According to DFT (PBE), GeSi3 (space group C2/m, monoclinic) (remark: doubtful: it includes the strain energy of another functional's geometry) has an E_form of 0.01 eV/atom.